Relaxed structures from a DFT study of randomly placed Sb atoms on Si sites in CoSi2 (Fm-3m); 2.9 per 100 lattice sites, or 4% of the Si sites

They can include metastable forms, forms that only their symmetry keeps from distorting, and reference structures, such as a clean host or a free molecule. Many lattices were held, and may come from another functional. Learned potentials proposed many of the starting structures, and made any amorphous part.

A periodic cell (69 Co, 6 Sb and 132 Si atoms), relaxed in PBEsol with the lattice free:
207
Lattice="5.3511 -8.0472 8.0778 -10.6781 -8.036 -2.6976 7.9761 -8.0195 -10.7088" pbc="T T T"
Si -1.412 -14.75 -12.045
Co -0.101 -16.141 -10.778
Co 2.642 -13.299 -10.783
Co -2.719 -13.379 -10.708
Co 5.338 -10.686 -10.699
Si 1.298 -17.501 -9.381
Si -1.373 -17.423 -9.361
Si -4.051 -14.73 -9.37
Si -1.488 -14.72 -9.372
Sb 1.208 -14.729 -9.368
Sb 4.073 -14.711 -9.357
Si -1.386 -12.028 -9.374
Si 3.984 -9.35 -9.365
Si 6.663 -9.366 -9.352
Si 1.288 -11.931 -9.349
Si 4.001 -11.943 -9.35
Co -0.025 -18.751 -8.028
Co -2.703 -16.068 -8.03
Co -5.361 -13.388 -8.038
Co -0.101 -13.31 -7.964
Co 5.395 -13.306 -7.956
Co -2.705 -10.699 -8.033
Co 2.652 -10.684 -8.016
Co 7.994 -10.708 -8.017
Co 5.33 -8.03 -8.017
Co 2.642 -16.143 -7.939
Si 1.307 -20.081 -6.687
Si 3.891 -20.091 -6.673
Si -1.361 -17.394 -6.705
Si 1.294 -17.438 -6.659
Si -4.032 -14.717 -6.702
Si -1.377 -14.73 -6.681
Si -4.03 -12.054 -6.705
Si -6.698 -12.041 -6.7
Si -1.401 -12.007 -6.664
Si 1.322 -12.033 -6.697
Si 3.986 -12.017 -6.672
Si 9.319 -12.045 -6.689
Si -4.035 -9.385 -6.698
Si -1.345 -9.378 -6.712
Si 3.997 -9.363 -6.683
Si 6.656 -9.363 -6.686
Si 1.315 -9.349 -6.689
Si 3.985 -6.688 -6.686
Si 3.99 -17.41 -6.636
Si 1.3 -14.708 -6.591
Si 4.006 -14.725 -6.582
Si 6.663 -14.7 -6.649
Si 6.697 -12.019 -6.644
Co -0.03 -16.073 -5.352
Co -2.715 -13.383 -5.361
Co -5.363 -10.718 -5.372
Co -0.02 -10.69 -5.361
Co -2.663 -8.057 -5.358
Co 2.663 -8.018 -5.36
Co 2.644 -18.741 -5.32
Co 5.329 -16.061 -5.309
Co 2.665 -13.375 -5.341
Co 8.002 -13.39 -5.321
Co 5.332 -10.696 -5.348
Si 9.329 -12.054 -4.068
Si 1.313 -12.031 -4.122
Si 1.402 -20.09 -3.985
Si 3.972 -20.074 -3.96
Si 1.314 -17.39 -3.994
Si 3.989 -17.406 -3.989
Si 6.646 -17.383 -3.955
Si -1.355 -17.327 -3.998
Si -4.024 -14.73 -4.015
Si -1.403 -14.736 -4.042
Si 1.329 -14.75 -4.004
Si 3.986 -14.717 -3.977
Si 6.678 -14.732 -3.983
Si 9.322 -14.728 -3.982
Si 12.023 -14.749 -3.992
Si -6.681 -12.068 -4.033
Si -1.357 -12.057 -4.048
Si -4.038 -12.049 -4.031
Si 4.023 -12.049 -4.015
Si 6.65 -12.04 -4.009
Si -9.351 -9.395 -4.027
Si -6.698 -9.402 -4.041
Si -4.012 -9.396 -4.04
Si -1.343 -9.369 -4.017
Si 1.335 -9.358 -4.038
Si 4.02 -9.323 -4.04
Si 6.638 -9.349 -4.011
Si -3.989 -6.73 -4.02
Si -1.331 -6.705 -4.029
Si 1.335 -6.679 -4.024
Si 3.99 -6.691 -4.01
Si 1.331 -4.018 -4.01
Si 6.628 -20.051 -3.908
Si 9.362 -17.377 -3.948
Co -2.708 -16.075 -2.668
Co 2.662 -16.068 -2.66
Co -0.084 -13.458 -2.74
Co -5.357 -13.392 -2.692
Co 5.342 -13.395 -2.665
Co 10.719 -13.446 -2.684
Co -8.013 -10.737 -2.704
Co -2.686 -10.728 -2.71
Co 7.943 -10.656 -2.703
Co 2.733 -10.636 -2.735
Co -5.345 -8.078 -2.687
Co 0.012 -8.021 -2.702
Co 5.326 -8.009 -2.664
Co -2.643 -5.362 -2.674
Co 2.663 -5.349 -2.681
Co 0.029 -18.697 -2.601
Co 5.297 -18.726 -2.628
Co 7.996 -16.062 -2.63
Si -6.692 -12.065 -1.357
Si -4.026 -12.073 -1.363
Si -1.449 -12.068 -1.368
Sb 1.336 -12.062 -1.418
Si -9.372 -9.412 -1.389
Si -6.683 -9.416 -1.361
Si -4.007 -9.401 -1.359
Si -1.326 -9.385 -1.408
Si -6.689 -6.719 -1.436
Si -3.999 -6.715 -1.441
Si 1.315 -20.083 -1.288
Si -1.376 -17.406 -1.317
Si 1.349 -17.415 -1.298
Si 3.974 -17.399 -1.292
Si 6.667 -17.396 -1.297
Si -1.358 -14.766 -1.334
Si 1.305 -14.828 -1.322
Si 4.035 -14.767 -1.334
Si 9.344 -14.821 -1.286
Si -4.038 -14.733 -1.349
Si 6.651 -14.732 -1.301
Si 12 -14.742 -1.289
Si 6.6 -12.053 -1.309
Si 4.079 -12.035 -1.327
Sb 9.33 -12.046 -1.304
Si 4.018 -9.353 -1.323
Si 1.345 -9.263 -1.343
Si 6.645 -9.348 -1.326
Si -1.305 -6.687 -1.35
Si 1.343 -6.678 -1.344
Si 3.993 -6.675 -1.338
Si -3.967 -3.983 -1.318
Si -1.317 -4.017 -1.33
Si 1.334 -4.011 -1.347
Co -2.606 -8.091 -0.079
Co -0.031 -16.103 0.018
Co 5.335 -16.085 0.036
Co 2.76 -13.481 0.023
Co -2.703 -13.423 -0.008
Co -5.349 -10.746 -0.028
Co 5.342 -10.691 0.03
Co -0.067 -10.631 0.007
Co 2.686 -8.009 0.01
Co 0.023 -5.342 -0.003
Co -0.008 -0.016 -0.005
Co 7.953 -13.446 0.09
Si -1.448 -12.049 1.244
Si 1.358 -14.874 1.344
Si -1.388 -14.782 1.33
Si -6.669 -12.086 1.34
Si -4.037 -12.077 1.335
Si -4.018 -9.467 1.303
Si -1.201 -6.688 1.342
Si -1.306 -3.999 1.341
Si -1.348 -17.438 1.367
Si -4.009 -14.758 1.355
Si 4.026 -14.762 1.399
Si 6.653 -14.762 1.396
Si 4.106 -12.053 1.378
Si 6.671 -12.048 1.385
Si 6.668 -9.377 1.383
Si -1.34 -9.337 1.369
Si 1.36 -9.278 1.361
Si 4.014 -9.344 1.359
Si 1.365 -6.667 1.35
Si 4.018 -6.694 1.363
Si 1.351 -4.024 1.351
Sb 1.333 -12.065 1.469
Si 9.337 -12.06 1.476
Co -2.703 -16.111 2.694
Co -0.025 -13.595 2.701
Co -5.334 -13.409 2.68
Co 5.347 -13.399 2.728
Co -2.708 -10.677 2.653
Co 7.988 -10.718 2.725
Co 0.023 -8.018 2.707
Co 5.339 -8.026 2.708
Co 2.679 -5.359 2.697
Co 2.75 -10.64 2.776
Si -4.022 -14.755 4.033
Sb -1.318 -12.073 4.05
Si 6.652 -9.384 4.047
Si -1.316 -9.292 4.044
Si 4.003 -6.694 4.039
Si -1.368 -14.88 4.053
Si 4.052 -12.055 4.07
Si 1.354 -9.326 4.065
Si 4.053 -9.349 4.09
Si 1.363 -6.695 4.05
Si 1.477 -12 4.2
Co -2.74 -13.453 5.439
Co 5.354 -10.725 5.408
Co 0.063 -10.649 5.445
Co 2.692 -8.025 5.397
Si 4.015 -9.381 6.731

A periodic cell (69 Co, 6 Sb and 132 Si atoms), relaxed in PBEsol with the lattice free:
207
Lattice="8.0514 8.0523 -5.3654 -10.7008 8.0254 -2.6712 -0.006 8.0148 13.3482" pbc="T T T"
Si -4.005 14.73 -6.683
Si -1.334 14.754 -6.582
Co 7.994 8.094 -5.31
Co 0.007 10.693 -5.339
Co -2.667 13.395 -5.35
Si 4.034 6.717 -4.028
Si -3.979 9.37 -4.011
Si -1.326 9.377 -4.008
Si 1.346 9.366 -4.013
Si 4.028 9.384 -4.026
Si 6.69 9.411 -3.991
Si -1.316 12.044 -4.022
Si 4.004 12.03 -4.038
Sb -6.67 12.065 -4.015
Si -3.905 12.056 -4.01
Si 1.354 12.054 -4.01
Si -3.988 14.746 -4.021
Si -1.317 14.74 -4.014
Si 1.34 14.731 -4.032
Co 2.641 5.431 -2.737
Co 0.004 8.044 -2.674
Co 5.371 8.053 -2.692
Co -2.656 10.714 -2.674
Co 2.673 10.702 -2.691
Co 0.002 13.382 -2.703
Co -2.648 16.076 -2.696
Co -5.315 8.052 -2.649
Co -8.05 10.671 -2.605
Co -5.277 13.456 -2.629
Si -1.323 6.714 -1.352
Si 4.035 6.802 -1.351
Si 4.022 9.375 -1.355
Si 6.715 9.368 -1.354
Si 1.326 12.033 -1.362
Si 4.021 11.953 -1.353
Si -1.326 12.059 -1.351
Si -1.348 14.724 -1.359
Si 1.23 14.73 -1.369
Si -4 17.388 -1.356
Si -1.313 17.409 -1.372
Si -4.005 4.026 -1.326
Si -1.351 4.034 -1.317
Si 1.278 4.071 -1.324
Si -6.665 6.719 -1.306
Si -4.006 6.695 -1.337
Si 1.339 6.72 -1.342
Si -9.374 9.359 -1.308
Si -6.674 9.367 -1.314
Si -3.992 9.399 -1.339
Si -1.326 9.38 -1.349
Si 1.343 9.378 -1.349
Si -6.661 12.065 -1.253
Si -3.985 12.058 -1.336
Si -3.97 14.761 -1.33
Co -2.686 2.684 0.008
Co -5.351 5.353 0.014
Co 0.012 5.377 0.007
Co -8.024 8.038 0.016
Co 2.691 8.046 -0.013
Co -2.666 8.057 -0.015
Co -5.327 10.727 -0.006
Co 0.001 10.717 -0.025
Co 5.363 10.693 -0.009
Co 2.61 13.312 0.039
Co -8.01 13.389 -0.007
Co -2.653 13.396 -0.013
Co -5.333 16.067 -0.009
Co 0.002 16.064 -0.032
Co -2.664 18.714 -0.034
Si -4.009 6.71 1.235
Si -1.335 6.71 1.238
Si -1.31 3.997 1.314
Si 1.371 6.707 1.316
Si 4.024 6.715 1.335
Si -9.367 9.363 1.346
Si -6.702 9.409 1.301
Si -4.009 9.387 1.319
Si -1.325 9.395 1.306
Si 1.376 9.409 1.292
Si 4.03 9.371 1.33
Si -9.338 12.032 1.322
Si -6.681 12.044 1.342
Si 4.019 12.026 1.318
Si 6.708 12.032 1.316
Si -3.994 12.067 1.314
Si -1.326 12.057 1.313
Si -6.644 14.728 1.319
Si -4 14.717 1.319
Si -1.324 14.729 1.317
Si 1.321 14.72 1.318
Si -3.997 17.392 1.318
Si -1.354 17.365 1.292
Si 1.358 17.39 1.277
Si -1.315 20.059 1.267
Si 1.333 4.026 1.353
Si 1.317 12.022 1.35
Si 4.018 14.716 1.401
Co -2.68 5.264 2.592
Co -5.419 8.095 2.596
Co 0.079 8.111 2.597
Co -2.665 10.73 2.638
Co -5.34 13.382 2.65
Co 5.349 13.359 2.645
Co -2.672 16.048 2.649
Co 2.671 16.052 2.638
Co -0.03 18.673 2.583
Co -2.698 21.341 2.591
Co 0.007 2.675 2.682
Co -8.024 10.703 2.663
Co 2.698 10.712 2.663
Co 0 13.392 2.657
Co -5.34 18.724 2.652
Si -1.344 3.904 4.021
Sb -4.121 6.676 4.005
Sb -1.238 6.69 3.994
Si 1.466 6.698 3.998
Si -6.716 9.363 4.001
Si 1.375 9.391 3.993
Si 4.031 9.373 3.988
Si -4.01 9.466 3.972
Si -1.322 9.475 3.97
Si -9.343 11.991 4.031
Si -6.675 12.041 3.966
Si 4.022 12.04 3.994
Si 6.682 11.995 3.961
Si -4.009 12.06 3.986
Si -1.327 12.071 3.982
Si 1.354 12.054 3.979
Si 6.695 14.628 3.98
Si -6.673 14.712 3.985
Si -4.002 14.718 3.975
Si -1.332 14.722 3.985
Si 1.341 14.704 3.988
Si 4.005 14.703 3.993
Si 1.328 17.3 3.989
Si -6.669 17.396 3.983
Si -4.004 17.385 3.979
Si -1.336 17.358 3.981
Si -1.426 19.949 3.955
Si -4.024 20.051 3.988
Co 2.706 8.041 5.325
Co -5.358 10.695 5.312
Co 0.028 10.733 5.314
Co -8.002 13.361 5.32
Co -2.664 13.391 5.306
Co 2.681 13.381 5.32
Co -5.334 16.048 5.3
Co 0.001 16.047 5.331
Co -2.67 18.706 5.33
Co 0.065 5.267 5.399
Co -2.686 8.097 5.409
Co 5.309 16.006 5.354
Co 2.742 18.689 5.378
Co 0.025 21.412 5.466
Si 1.389 6.671 6.635
Si -1.305 9.406 6.581
Si 1.359 9.373 6.64
Si -6.685 12.022 6.58
Si 4.023 12.045 6.633
Si -4.017 12.064 6.616
Si -1.332 12.061 6.644
Si -9.348 14.686 6.574
Si -6.662 14.721 6.626
Si -3.98 14.736 6.638
Si -6.645 17.403 6.62
Si -3.984 17.36 6.643
Si -4.055 9.378 6.685
Si 1.345 12.06 6.654
Si -1.335 14.72 6.653
Si 1.346 14.721 6.657
Si 3.99 14.702 6.678
Si 6.614 14.708 6.665
Si -1.326 17.383 6.666
Si 1.344 17.384 6.667
Si 4.035 17.376 6.69
Si -1.34 20.048 6.68
Si -3.989 20.066 6.652
Si -1.343 6.652 6.762
Si 1.365 20.043 6.771
Co 0.062 7.983 7.94
Co -2.723 10.762 7.943
Co -7.965 16.092 7.946
Co -5.282 18.683 7.949
Co 2.683 10.719 7.97
Co -5.293 13.429 7.951
Co 0.005 13.392 7.979
Co 5.365 13.373 7.997
Co -2.654 16.051 8.003
Co 2.679 16.058 7.999
Si 4.021 12.045 9.239
Si -4.109 9.344 9.333
Sb -1.346 9.353 9.336
Si 1.437 9.385 9.317
Sb -6.692 12.023 9.34
Si -1.32 12.144 9.331
Si 1.345 12.058 9.312
Sb -9.363 14.697 9.344
Si -3.974 14.731 9.337
Si -1.326 14.731 9.336
Si 1.32 14.746 9.31
Si -6.572 14.796 9.329
Si -6.661 17.333 9.344
Si -3.93 12.046 9.354
Co 0.04 10.76 10.708
Co -2.671 13.391 10.692
Si 1.334 9.446 12.027
Si -1.358 9.368 12.101

A periodic cell (69 Co, 6 Sb and 132 Si atoms), relaxed in PBEsol with the lattice free:
207
Lattice="10.7163 -2.6941 8.0152 2.6674 13.3809 -0.0143 -5.3679 2.6686 13.3633" pbc="T T T"
Si 1.348 1.326 1.331
Si 1.351 4.016 1.322
Si 1.374 6.723 1.342
Si 1.347 9.37 1.312
Si 4.001 12.026 1.319
Co 2.671 -0.023 2.656
Co 0.013 2.658 2.662
Co 2.688 5.364 2.66
Co 5.339 8.027 2.667
Co 2.674 10.696 2.653
Si 1.35 4.014 3.903
Si -1.325 1.334 4.006
Si 1.34 1.309 3.986
Si 4.028 1.3 3.97
Si 4.017 4.022 3.988
Si 1.341 6.698 3.983
Si 4.009 6.697 3.997
Si 6.678 6.694 3.992
Si 6.682 9.347 3.998
Si 1.361 9.377 3.997
Si 4.005 9.36 3.984
Si 1.336 12.022 3.988
Si 4.005 12.033 3.981
Si 6.671 12.027 3.968
Co 5.353 -0.024 5.326
Co 2.73 2.617 5.27
Co 7.98 2.732 5.293
Co -0.036 5.392 5.28
Co 5.344 5.365 5.327
Co 2.669 8.035 5.322
Co 8.03 8.01 5.32
Co 0.005 10.711 5.346
Co 5.332 10.69 5.31
Co 2.659 13.36 5.306
Si 1.305 1.253 6.647
Si 4.003 6.695 6.643
Si 6.696 6.686 6.642
Si 9.395 9.32 6.643
Si 6.687 9.354 6.629
Si 3.993 12.014 6.642
Si 6.679 12.022 6.562
Si 6.7 -1.361 6.657
Si -1.351 1.303 6.675
Si 4.006 1.321 6.653
Si 6.607 1.319 6.67
Sb 9.379 1.337 6.672
Si -1.412 4.013 6.685
Sb 1.336 3.992 6.67
Si 4.104 4.013 6.663
Si 6.694 4.029 6.667
Si 9.394 4.102 6.674
Si -1.32 6.66 6.706
Si 9.381 6.7 6.658
Si 1.329 6.785 6.669
Si 1.326 9.37 6.668
Si 4 9.371 6.654
Si 1.33 12.049 6.664
Co 8.079 10.636 7.931
Co 2.624 0.034 7.965
Co 5.357 2.665 8.004
Co 8.044 5.352 7.996
Co -0.017 8.033 8.021
Co 5.346 8.04 7.967
Co 10.739 8.004 7.988
Co 2.657 10.703 7.984
Co -0.012 13.36 8.004
Co 7.998 -0.064 8.051
Co -0.071 2.617 8.065
Co 10.779 2.723 8.055
Co 2.699 5.396 8.053
Si 6.693 6.677 9.231
Si 4.005 1.415 9.333
Si 3.99 3.996 9.331
Si 6.724 3.982 9.316
Si 9.386 4.021 9.343
Si 1.295 6.682 9.349
Si 4.018 6.726 9.256
Si 9.405 6.679 9.32
Si 6.693 9.273 9.319
Si 12.061 9.338 9.34
Si 1.293 9.406 9.321
Si 3.982 9.36 9.314
Si 9.424 9.366 9.297
Si 1.301 12.027 9.337
Si 3.901 12.039 9.336
Sb 6.688 12.025 9.327
Si 9.4 -1.372 9.356
Si -1.374 1.309 9.377
Si 1.301 1.312 9.358
Si 6.7 1.329 9.35
Si 9.397 1.319 9.431
Si -1.368 3.991 9.374
Si 1.309 4.011 9.444
Si -1.351 6.695 9.357
Si -1.349 9.367 9.355
Si -1.35 12.048 9.354
Si 9.451 11.997 9.36
Co 5.359 5.27 10.599
Co 2.578 8.092 10.624
Co 8.117 8.078 10.611
Co 5.416 0.021 10.743
Co -2.69 2.65 10.713
Co 2.639 2.653 10.692
Co 8.059 2.664 10.666
Co -0.044 5.341 10.695
Co 10.735 5.348 10.666
Co -2.68 8.039 10.689
Co 5.281 10.645 10.71
Co -0.027 10.714 10.686
Co 10.736 10.675 10.682
Co 2.631 13.362 10.684
Si 3.997 1.308 11.943
Si 1.294 1.319 12.025
Si 6.738 1.325 12.034
Si 9.379 1.307 12.02
Si 4.002 3.908 12.018
Si 6.729 3.92 12.006
Si -4.017 3.987 12.037
Si -1.365 3.996 12.034
Si 1.285 3.982 12.044
Si 9.385 4.016 11.995
Si -3.934 6.69 12.025
Si -1.371 6.687 12.032
Si 1.193 6.69 12.028
Sb 3.904 6.676 12.019
Sb 6.789 6.686 12.024
Si 9.502 6.677 12.014
Si -1.351 9.375 12.023
Si 1.288 9.378 12.026
Si 6.693 9.442 12.017
Si 9.4 9.362 12.021
Si -1.357 12.04 12.017
Si 1.303 12.034 12.028
Si 3.946 12.019 12.007
Si 9.391 12.011 12.019
Si -1.358 14.7 12.025
Si 1.299 14.691 12.019
Si 3.959 9.44 12.05
Si 6.689 12.031 12.107
Co 5.406 2.701 13.337
Co -2.679 10.711 13.349
Co 5.263 13.313 13.309
Co 8.054 -0.035 13.356
Co -0.046 2.648 13.364
Co -2.691 5.337 13.369
Co 2.573 5.279 13.425
Co 8.11 5.286 13.431
Co -0.036 8.034 13.368
Co 5.34 8.091 13.449
Co 2.62 10.698 13.379
Co 8.051 10.682 13.359
Co -0.031 13.362 13.358
Co -2.688 16.034 13.357
Si 1.216 1.313 14.704
Sb 3.999 1.309 14.712
Si 6.77 1.302 14.705
Si -1.367 3.996 14.695
Si 1.269 3.973 14.728
Si 6.712 4.001 14.721
Si 4.007 4.083 14.698
Si -1.36 6.686 14.693
Si 1.294 6.692 14.709
Si 9.39 6.692 14.714
Si 9.374 9.337 14.691
Si -1.359 9.372 14.69
Si 1.303 9.356 14.704
Si 3.969 9.382 14.72
Si 6.709 9.355 14.728
Si 6.681 11.924 14.708
Si -1.354 12.032 14.693
Si 1.296 12.032 14.698
Si 3.979 12.013 14.706
Si 9.391 12.009 14.69
Si 1.293 14.688 14.687
Si 3.996 6.693 14.805
Si 6.708 6.672 14.801
Co -0.042 5.348 16.022
Co 2.645 8.028 16.038
Co 8.044 8.022 16.045
Co 5.333 10.685 16.044
Co 2.641 13.348 16.034
Co 5.407 -0.09 16.083
Co 2.597 2.692 16.096
Co 8.036 2.653 16.051
Co 5.36 5.341 16.056
Si 4.006 3.999 17.293
Si 1.291 6.697 17.346
Si 1.317 1.295 17.384
Si 6.723 1.284 17.371
Si 1.287 4.028 17.376
Si 6.707 3.995 17.371
Si 4.002 6.698 17.381
Si 6.702 6.684 17.393
Si 4.004 9.346 17.368
Si 6.689 9.354 17.365
Si 3.99 12.019 17.356
Si 6.688 12.002 17.377
Si 9.383 11.986 17.378
Si 4.016 1.299 17.462
Co 5.417 2.606 18.668
Co 5.36 8.024 18.694
Co 8.028 10.676 18.701
Co 5.339 13.338 18.688
Si 6.704 6.689 20.035
Si 6.702 9.339 20.031
Si 6.693 11.999 20.026
Si 4.015 1.215 20.062
